Simulation summary

formula, symmetry, case, method, maximum S²σ/τ at 300 K [×10¹⁰ W/(m K² s)], maximum S²σ/τ at 600 K [×10¹⁰ W/(m K² s)], maximum S²σ/τ at 900 K [×10¹⁰ W/(m K² s)]
tetragonal lanthanum aluminate, "I4/mcm, #140", conduction-band electrons, HSE06 + SOC, 2.9, 8.1, 14